Computed values

Ga2Al2PAs3 (Fmm2) (+1.5% biaxial strain in the (001) plane) was studied in B1WC, where its calculated bandgap energy equals 1.92 eV.
Pd$_{2}$AuZn$_{6}$ (#189) was studied in r²SCAN, where its phonon-limited basal-plane resistivity at 300 K equals 9.337 μΩ cm, its phonon-limited resistivity along the c axis at 300 K equals 18.31 μΩ cm, its electron-phonon coupling parameter equals 0.447 and its electronic MFP λ$_{e}$ (T = 300 K) equals 10.46 nm.
Within MACE-MPA-0 (machine-learned potential), Y$_{4}$AgZn (#123) is found to have an elastic stiffness c44 of 31.51 GPa, a Poisson's ratio (Hill) of 0.284, a polycrystalline longitudinal sound velocity of 3.906 km/s, a v$_{t}$ (polycrystal) of 2.145 km/s and a Θ$_{D}$ (elastic) of 236.9 K.
LaCuIn (#194) was studied in SCAN+rVV10 (remark: doubtful: it relaxed to a cell whose proportions differ from the given one's by over 8%), where its volume per atom equals 24.3 Å3/atom.